Q: What does r2SCAN give for tetragonal NiAu5Zn4 (P4/mmm, tetragonal)?
A: The E_f is -0.2 eV/atom.

Task: estimate the r²SCAN+rVV10 result for monoclinic Cs3Pr2PmSe6 (C2/m, monoclinic).
Answer: hole effective mass along the a axis 0.61 m_0, hole mass along the b-axis 0.61 m_0 and out-of-plane hole effective mass (⊥ ab) 3.5 m_0

Task: estimate the r2SCAN result for tetragonal YPd7Ga2 (I4/mmm, tetragonal).
Answer: real part ε1 of the complex permittivity for 633 nm light -1.0 and imaginary permittivity ε″ at 633 nm 27

Task: estimate the r2SCAN result for cubic BaCa3 (Fm-3m, cubic).
Answer: mean Ba Bader volume 43.4 Å^3 and mean Ca Bader volume 48.8 Å^3

Q: What does r2SCAN give for orthorhombic Mn3FeN (Cmmm, orthorhombic)?
A: The plasma frequency ωp is 1.90 eV, the square root of the mean-square Fermi velocity is 1.82 ×10⁵ m/s, the ρ·λ is 26.7 ×10⁻¹⁶ Ω m², the lowest plasma frequency ωp is 1.69 eV, the plasma frequency along the direction where it is highest is 2.14 eV and the ρλ product along the best axis is 22.2 ×10⁻¹⁶ Ω m².

Q: What does r²SCAN+rVV10 give for monoclinic Cs4AsF (C2/c, monoclinic)?
A: The electron density-of-states effective mass is 0.22 m_0, the CB effective density of states at 300 K is 2.6e+18 per cm³, the gap to the next-higher conduction band is 1.10 eV, the hole effective mass is 3.4 m_0, the hole DOS effective mass is 4.2 m_0 and the effective valence band density of states (300 K) is 2.2e+20 per cm³.

Q: What does r²SCAN+rVV10 give for monoclinic C8H8BrClO (P2_1/c, monoclinic)?
A: The electron density-of-states effective mass is 2.4 m_0, the CB effective density of states at 300 K is 9.5e+19 per cm³, the gap to the next-higher conduction band is 0.19 eV, the hole effective mass is 20 m_0, the hole DOS effective mass is 9.6 m_0 and the effective valence band density of states (300 K) is 7.4e+20 per cm³.

Q: What does r²SCAN+rVV10 give for monoclinic NaTl2InCl6 (P2_1/c, monoclinic)?
A: The shortest In–Cl distance is 2.52 Å, the shortest Na–Cl distance is 2.72 Å and the shortest Tl–Cl distance is 3.20 Å.

Q: What does r2SCAN give for cubic SrMnAl3 (Pm-3m, cubic)?
A: The shortest Mn–Al distance is 2.36 Å and the shortest Sr–Al distance is 3.34 Å.

Task: estimate the r2SCAN result for C33H24N4 (P1).
Answer: r2SCAN Eg w/o SOC 2.14 eV

Task: estimate the r²SCAN shifted to the HSE06 gap result for half-Heusler LuNiBi.
Answer: n(0) 4.39, high-frequency dielectric constant 19.3, n(589 nm) 4.81, photon energy at which the direct absorption coefficient reaches 1 μm⁻¹ 0.77 eV, calculated optical absorption onset relative to Eg 0.56 eV and photon energy at which the direct absorption coefficient reaches 10 μm⁻¹ 1.29 eV

Task: estimate the r²SCAN+rVV10 result for rhombohedral Y8BTe4Se3 (R-3m, rhombohedral).
Answer: absorption cross section per unit volume of a small sphere in water from 400 to 700 nm 20 μm²/μm³ and absorption cross section per unit volume of a small sphere in water from 700 to 1350 nm 12 μm²/μm³

Task: estimate the r²SCAN+U shifted to the HSE06 gap result for PbCrNbO6 (P-31c).
Answer: n(E ⊥ c) at 589 nm 2.90 and nc(589 nm) 2.92

Task: estimate the r2SCAN result for cubic RbK2CoH6 (Fm-3m, cubic).
Answer: shortest Co–H distance 1.55 Å, shortest Rb–H distance 2.60 Å and shortest K–H distance 2.98 Å

Task: estimate the r2SCAN result for CeDyS3 (Pnma).
Answer: C11 109 GPa, C12 57.0 GPa, C13 62.2 GPa, C22 153 GPa, C23 51.0 GPa and C33 109 GPa

Task: estimate the r2SCAN result for tetragonal ScMn4Si2 (P4_2/mnm, tetragonal).
Answer: average Bader charge of Sc 1.60 e, average Bader charge of Mn 0.16 e and average Bader charge of Si -1.11 e

Task: estimate the r²SCAN+U result for monoclinic LaY3Ti4O12 (Pm, monoclinic).
Answer: electron density-of-states effective mass 2.1 m_0, CB effective density of states at 300 K 7.6e+19 per cm³, separation between the lowest conduction band and the next one of the same spin 0.14 eV, spin splitting between the conduction band edges 0.46 eV, hole effective mass 15 m_0 and hole DOS effective mass 9.8 m_0

Task: estimate the r2SCAN result for tetragonal Ni5Ir4Si4 (I4/m, tetragonal).
Answer: plasma frequency ωp 3.74 eV, square root of the mean-square Fermi velocity 3.29 ×10⁵ m/s, ρ·λ 12.9 ×10⁻¹⁶ Ω m², lowest plasma frequency ωp 3.66 eV, plasma frequency along the direction where it is highest 3.77 eV and ρλ product along the best axis 11.5 ×10⁻¹⁶ Ω m²

Q: What does r²SCAN+rVV10 give for triclinic SbI2F6 (P-1, triclinic)?
A: The electron density-of-states effective mass is 11 m_0, the CB effective density of states at 300 K is 9e+20 per cm³, the gap to the next-higher conduction band is 1.14 eV, the hole effective mass is 2.3 m_0, the hole DOS effective mass is 2.9 m_0 and the effective valence band density of states (300 K) is 1.2e+20 per cm³.

Task: estimate the r2SCAN result for Cu8AlSi2 (Immm).
Answer: unscreened Drude plasma energy 6.18 eV, minimum unscreened plasma energy over polarizations 5.61 eV, lowest-energy plasmon 17.40 eV, negative of the ratio of the real to the imaginary part of the permittivity at 633 nm 0.80, solar absorptivity of the opaque material 31 % and visible light transmittance of a 10 nm film 33 %

Task: estimate the r2SCAN result for rhombohedral Ir2Pt3 (R-3m, rhombohedral) (remark: metallic, and in good metals electrons carry most of the heat).
Answer: K/μ 2.96, longitudinal wave speed cL 4.53 km/s, vt 2.19 km/s, average speed of sound 2.46 km/s, Debye temp. 298 K and minimum phonon thermal conductivity 0.82 W/m·K

Task: estimate the r2SCAN result for Ti2Ir6B (P4/mmm).
Answer: Ti 3d projected DOS at the Fermi level (states/eV per Ti atom) 0.18, Ir 5d projected DOS at the Fermi level (states/eV per Ir atom) 0.42 and B 2p projected DOS at the Fermi level (states/eV per B atom) 0.028

Task: estimate the r2SCAN result for hexagonal Ti6GaSi (P-6m2, hexagonal).
Answer: C11 171 GPa, C12 145 GPa, C13 76.9 GPa, C33 262 GPa and C44 71.6 GPa

Q: What does r2SCAN give for tetragonal Y2InSi2 (P4/mbm, tetragonal)?
A: The wavelength of the dip in R(λ) is 520 nm and the dip reflectivity R_dip is 50 %.